{"compound": "CH₃CHI(ads) on CH₂CHCHCH₂-precovered Ru(0001) with a CH₂CHCHCH₂ areal density of 2.0 × 10^14 cm⁻²", "system": "in-plane cell area 1.02 nm²", "method": "rev-vdW-DF2", "remark": "an adsorbed state may be short-lived", "shortest bond from adsorbate H to surface Ru [Å]": 2.00, "shortest bond from adsorbate I to surface Ru [Å]": 2.70, "longest C-H bond length within the adsorbate [Å]": 1.21, "C-C bond length within the adsorbate [Å]": 1.44, "C-I bond length within the adsorbate [Å]": 2.15}